Calculated properties

formula	space group	theory	result
AlSbO4	I41md	r²SCAN	main component V_zz of the EFG tensor at Al -0.58 ×10²¹ V/m²; Al quadrupolar asymmetry parameter η_Q 0.58; Al quadrupolar coupling constant C_Q (absolute value) 2.07 MHz; maximum aluminum nuclear quadrupole resonance (NQR) frequency 0.587 MHz; main component V_zz of the EFG tensor at Sb -5.92 ×10²¹ V/m²; Sb quadrupolar asymmetry parameter η_Q 0.84
CeLi₆N₆U₂	P3̄	r²SCAN	main component V_zz of the EFG tensor at Li 0.26 ×10²¹ V/m²; Li quadrupolar asymmetry parameter η_Q 0.51; Li quadrupolar coupling constant C_Q (absolute value) 0.256 MHz; maximum lithium nuclear quadrupole resonance (NQR) frequency 0.133 MHz; main component V_zz of the EFG tensor at N -0.88 ×10²¹ V/m²; N quadrupolar asymmetry parameter η_Q 0.84
AuS₂Ta	P6̄m2	r²SCAN	main component V_zz of the EFG tensor at Ta -12.9 ×10²¹ V/m²; Ta quadrupolar asymmetry parameter η_Q 0.00; Ta quadrupolar coupling constant C_Q (absolute value) 992 MHz; maximum tantalum nuclear quadrupole resonance (NQR) frequency 213 MHz; main component V_zz of the EFG tensor at S 5.94 ×10²¹ V/m²; S quadrupolar asymmetry parameter η_Q 0.00
C₂₀H₁₆N₂O	P1̄	r2SCAN+rVV10	main component V_zz of the EFG tensor at O 17.1 ×10²¹ V/m²; O quadrupolar asymmetry parameter η_Q 0.75; O quadrupolar coupling constant C_Q (absolute value) 10.6 MHz; maximum oxygen nuclear quadrupole resonance (NQR) frequency 2.93 MHz
CdHO₃P	R3̄	r²SCAN	main component V_zz of the EFG tensor at P -1.33 ×10²¹ V/m²; P quadrupolar asymmetry parameter η_Q 0.09
Li4TeO5	P-1	r²SCAN	main component V_zz of the EFG tensor at Te -8.72 ×10²¹ V/m²; Te quadrupolar asymmetry parameter η_Q 0.71
NbS₄Se₂Ta₂	Cm	r2SCAN+rVV10	main component V_zz of the EFG tensor at Ta -17.5 ×10²¹ V/m²; Ta quadrupolar asymmetry parameter η_Q 0.10; Ta quadrupolar coupling constant C_Q (absolute value) 1342 MHz; maximum tantalum nuclear quadrupole resonance (NQR) frequency 287 MHz; main component V_zz of the EFG tensor at Nb -7.34 ×10²¹ V/m²; Nb quadrupolar asymmetry parameter η_Q 0.09
Ca6Mg2P	Fm-3m	r²SCAN	main component V_zz of the EFG tensor at Ca -3.55 ×10²¹ V/m²; Ca quadrupolar asymmetry parameter η_Q 0.00; Ca quadrupolar coupling constant C_Q (absolute value) 3.50 MHz; maximum calcium nuclear quadrupole resonance (NQR) frequency 0.751 MHz; main component V_zz of the EFG tensor at Mg 0.00 ×10²¹ V/m²; main component V_zz of the EFG tensor at P 0.00 ×10²¹ V/m²
ScSe₇Y₄	Cm	r2SCAN+rVV10	main component V_zz of the EFG tensor at Sc 0.56 ×10²¹ V/m²; Sc quadrupolar asymmetry parameter η_Q 0.41; Sc quadrupolar coupling constant C_Q (absolute value) 2.98 MHz; maximum scandium nuclear quadrupole resonance (NQR) frequency 0.628 MHz
KPaVO4	Imma	r2SCAN+U	main component V_zz of the EFG tensor at K 2.75 ×10²¹ V/m²; K quadrupolar asymmetry parameter η_Q 0.55; K quadrupolar coupling constant C_Q (absolute value) 4.01 MHz; maximum potassium nuclear quadrupole resonance (NQR) frequency 2.10 MHz; main component V_zz of the EFG tensor at V 1.31 ×10²¹ V/m²; V quadrupolar asymmetry parameter η_Q 0.52
LiO₅SbSi	C2/c	r²SCAN	main component V_zz of the EFG tensor at Li -0.182 ×10²¹ V/m²; Li quadrupolar asymmetry parameter η_Q 0.73; Li quadrupolar coupling constant C_Q (absolute value) 0.176 MHz; maximum lithium nuclear quadrupole resonance (NQR) frequency 0.096 MHz; main component V_zz of the EFG tensor at Sb -6.52 ×10²¹ V/m²; Sb quadrupolar asymmetry parameter η_Q 0.80
NiPd3Sb2	Ibam	r²SCAN	main component V_zz of the EFG tensor at Ni 1.39 ×10²¹ V/m²; Ni quadrupolar asymmetry parameter η_Q 0.05; Ni quadrupolar coupling constant C_Q (absolute value) 5.45 MHz; maximum nickel nuclear quadrupole resonance (NQR) frequency 2.73 MHz; main component V_zz of the EFG tensor at Sb -8.35 ×10²¹ V/m²; Sb quadrupolar asymmetry parameter η_Q 0.08
BaF₄Mg	Cmc2₁	r²SCAN	main component V_zz of the EFG tensor at Ba 13.2 ×10²¹ V/m²; Ba quadrupolar asymmetry parameter η_Q 0.21; Ba quadrupolar coupling constant C_Q (absolute value) 75.2 MHz; maximum barium nuclear quadrupole resonance (NQR) frequency 37.9 MHz; main component V_zz of the EFG tensor at Mg 1.20 ×10²¹ V/m²; Mg quadrupolar asymmetry parameter η_Q 0.46
CdLa₂O₂S₂	P4₂/nmc	r²SCAN	main component V_zz of the EFG tensor at O 0.83 ×10²¹ V/m²; O quadrupolar asymmetry parameter η_Q 0.17; O quadrupolar coupling constant C_Q (absolute value) 0.511 MHz; maximum oxygen nuclear quadrupole resonance (NQR) frequency 0.152 MHz; main component V_zz of the EFG tensor at S -7.10 ×10²¹ V/m²; S quadrupolar asymmetry parameter η_Q 0.65
Br₄Cl₂Cs₂Th	C2/m	r2SCAN+rVV10	main component V_zz of the EFG tensor at Cs -1.48 ×10²¹ V/m²; Cs quadrupolar asymmetry parameter η_Q 0.63; Cs quadrupolar coupling constant C_Q (absolute value) 0.123 MHz; maximum cesium nuclear quadrupole resonance (NQR) frequency 0.025 MHz; main component V_zz of the EFG tensor at Th -15.0 ×10²¹ V/m²; Th quadrupolar asymmetry parameter η_Q 0.41
CaHgSiO4·H2O	Cc	r²SCAN	main component V_zz of the EFG tensor at Ca -1.88 ×10²¹ V/m²; Ca quadrupolar asymmetry parameter η_Q 0.97; Ca quadrupolar coupling constant C_Q (absolute value) 1.85 MHz; maximum calcium nuclear quadrupole resonance (NQR) frequency 0.357 MHz; main component V_zz of the EFG tensor at Si -2.13 ×10²¹ V/m²; Si quadrupolar asymmetry parameter η_Q 0.80